First-principles data

Compound; Symmetry; System; Theory; Remark; Log10 of the solubility in Cl atoms per host atom (100 °C); Log10 of the solubility in Cl atoms per host atom (400 °C); Log10 of the solubility in Cl atoms per host atom (800 °C)
W; Im3̄m; chlorine interstitial, under 1 bar of Cl2, if no compound forms; r2SCAN; not checked against measurements; -118.4; -67.6; -44.0